Calculated properties

[DFT-PBEsol] tetragonal Cd2 P4 Si1 Sn1 [I-4]: bulk modulus B = 73 GPa
[DFT-r2SCAN] trigonal Ga1 In1 Ni4 Zr2 (10-10) [P-3m1], 10.8 Å slab: density of states within about 0.2 eV of the Fermi energy = 0.638 states/eV per atom
[r2SCANh] Cu2ZnSnS4 [I-42m], Ti substituting for Cu, 1 in 8 (remark: doubtful: the moment doesn't fit the electron count, so bands are partly filled on this k-mesh): calculated HOMO-LUMO gap = 0.000 eV, total magnetic moment per cell = 2.25 μ_B, max. atomic spin moment m_s = 1.413 μ_B
[GW (G₀W₀@HSE06)] rhombohedral Ag3 K1 S1 Se3 Zr1 [R3m]: calculated bandgap energy = 2.45 eV
[DFT-PBEsol] quaternary Heusler CrFeCoGe [F-43m], (110) surface, 6.0 Å film (remark: doubtful): calculated bandgap energy = 0.00 eV
[DFT-PBEsol] orthorhombic Mo1 Ta2 W5 [Pbam], neutral Ta vacancy (V_Ta), 32-atom supercell: density of states within about 0.4 eV of the Fermi energy = 0.569 states/eV per atom
[DFT-PBEsol] Sc2SnN [R-3m], (11-20) surface, 8.2 Å film: work function = 3.39 eV
[HISS] cubic Ba1 Ir1 P1 [P213]: density of states within about 0.4 eV of the Fermi energy = 0.238 states/eV per atom